| Crystal | Symmetry | System | Method | Computed widest DOS gap near the Fermi level EF [eV] | Computed HOMO-LUMO gap [eV] |
|---|---|---|---|---|---|
| Cd2Zn4S5Se | Pm, #6 | aluminum substituting for cadmium (Al_{Cd}) (next to 3 S and 1 Se), on 1 of 4 sublattice sites | r²SCAN | 1.990 | 0.000 |